Simulation summary

HSE06 gives a Si dangling bond (backed by two Si and one Ge) with added H near the interface of nitrided SiO2 on Si0.75Ge0.25(110) strained to Si (1.0 Å from interface 2 on the Si<sub>0.75</sub>Ge<sub>0.25</sub> side) (remark: one site in one model; a lower structure may be missing; this method missed its lab check) an E<sub>b</sub> (>0 bound) vs. interstitial H at 9.5 Å in Si<sub>0.75</sub>Ge<sub>0.25</sub>, E<sub>F</sub> = E<sub>VBM</sub>(Si<sub>0.75</sub>Ge<sub>0.25</sub>) of 2.21 eV, an E<sub>bind</sub>(H) w.r.t. H_i 9.5 Å into Si<sub>0.75</sub>Ge<sub>0.25</sub>, positive if bound, E<sub>F</sub> = E<sub>midgap</sub> of Si<sub>0.75</sub>Ge<sub>0.25</sub> of 2.66 eV and an E<sub>bind</sub>(H) w.r.t. H_i 9.5 Å into Si<sub>0.75</sub>Ge<sub>0.25</sub>, positive if bound, E<sub>F</sub> at CBM(Si<sub>0.75</sub>Ge<sub>0.25</sub>) of 2.06 eV.